First-principles data

triclinic Mo2Ni5Ir2 [P-1, #2], iridium-193 Mössbauer spectra by DFT (r2SCAN) => quadrupole splitting (Ir) -0.97 mm/s, field gradient Vzz (Ir) -5.81 ×10²¹ V/m², field gradient's asymmetry (Ir) 0.73
hexagonal KHgSb [P63/mmc, #194] by HSE06+SOC => undoped Seebeck coefficient (c, 300 K) -35 μV/K, undoped Seebeck coefficient (c, 600 K) -37 μV/K, undoped Seebeck coefficient (c, 900 K) -17 μV/K
orthorhombic Rb2SnAs2 [Ibam, #72] by HSE06+SOC => undoped Seebeck coefficient (900 K) -641 μV/K
rhombohedral Ca2Pt3In [R-3m, #166] by DFT (r2SCAN) => field gradient Vzz (Pt) -24.0 ×10²¹ V/m², field gradient's asymmetry (Pt) 0.47
BAs(110) covered by NbAs(001) by r²SCAN+rVV10 => interface dipole -0.69 eV
Hf2AuZn6 [P-3m1] by DFT (r2SCAN) => field gradient Vzz (Au) 7.28 ×10²¹ V/m², field gradient's asymmetry (Au) 0.00
Sr8IrGa2 [C2/m], 193Ir Mössbauer spectrum by DFT (r2SCAN) => quadrupole splitting (Ir) -0.91 mm/s, field gradient Vzz (Ir) -5.68 ×10²¹ V/m², field gradient's asymmetry (Ir) 0.46
orthorhombic Sc3PtSi3 [Pnma, #62] by DFT (r2SCAN) => universal anisotropy index 0.06
Ti2TaO6 [P42nm] by r²SCAN+U shifted to the HSE06 gap => refractive index at 589 nm (across c) 2.72, refractive index at 589 nm (along c) 2.68
Sr2Mg3Au6 [R-3c] by DFT (r2SCAN) => field gradient Vzz (Au) 12.8 ×10²¹ V/m², field gradient's asymmetry (Au) 0.46, quadrupole coupling size (Au) 169 MHz, highest NQR line (Au) 87.5 MHz
triclinic V2OF5 [P1, #1] by r²SCAN+U => rms displacement at 298 K (V, a) 0.071 Å, rms displacement at 298 K (V, b) 0.070 Å, rms displacement at 298 K (V, c) 0.069 Å, rms displacement at 298 K (O, a) 0.090 Å, rms displacement at 298 K (O, b) 0.091 Å, rms displacement at 298 K (O, c) 0.086 Å
orthorhombic Sc3Ir2Zn [Cmmm, #65] by DFT (r2SCAN) => field gradient Vzz (Ir) -2.61 ×10²¹ V/m², field gradient's asymmetry (Ir) 0.03, quadrupole coupling size (Ir) 51.5 MHz, highest NQR line (Ir) 25.8 MHz